| Crystal | System | Functional | Remark | Quadrupole coupling C_Q of ⁷¹Ga [MHz] |
|---|---|---|---|---|
| amorphous phase of InGaZnO<sub>4</sub> (270 K/ps quench) | Ga atom (bonded to 4 O at 1.78 to 1.90 Å), defect-free, quenched sample 5 | LAK on r²SCAN geometries | such values missed their lab check; a learned potential made the glass | -21.8 |